ferroelectric LN, Na_Nb defect by DFT-HSE06 -> shortest Na–O bond length, q = +2 2.13 Å, distance of the Na atom from the lattice site, charge +2 0.62 Å